We ran r2SCAN on P63mc GaN containing 1.2×10²¹ cm⁻³ of In_Ga substitutional defects (2.78% of Ga sites) (periodic impurity array (q = 0), undoped r2SCAN latt. params., site sym. 3m) (remark: not checked against measurements) and found that its mean radius R1 of the first coordination shell of In is 2.098 Å, its min. NN distance of In is 2.094 Å, its largest distance from In to a nearest neighbor is 2.108 Å, its displacement of the In atom from its ideal lattice site is 0.01 Å and its average bond length of the replaced host atom before doping is 1.948 Å.